The initial uptake of HfCl4 after the inhibitor trimethoxy(propyl)silane (100 Pa; a layer with a one-molecule gap in each cell wherever it stays) on dimerized Si(100) (2×1) with one Si-H bond on every dimer atom vs. a-SiO2 with [OH] = 4.1 nm⁻² (precursor at 10 Pa) was studied in transition-state theory on r2SCAN+rVV10 (no better than guessing on published processes) (remark: this method missed its lab check on sticking probabilities; first steps on ideal surfaces, not a film's selectivity; one patch of a glass that a learned potential made; the limits are for a further step that takes 1 s or no time; the slab has a lower form; this approach missed its lab check on selectivity), where its lower-bound log10 uptake selectivity (rate on H-terminated Si over rate on SiO2) at 150 °C equals -20.1, its lower-bound log10 uptake selectivity (rate on H-terminated Si over rate on SiO2) at 250 °C equals -17.1, its lower-bound log10 uptake selectivity (rate on H-terminated Si over rate on SiO2) at 350 °C equals -15.0, its upper bound on log₁₀[r_uptake(H-terminated Si)/r_uptake(SiO2)] at T = 150 °C equals -13.7, its upper bound on log₁₀[r_uptake(H-terminated Si)/r_uptake(SiO2)] at T = 250 °C equals -11.9 and its upper bound on log₁₀[r_uptake(H-terminated Si)/r_uptake(SiO2)] at T = 350 °C equals -10.7.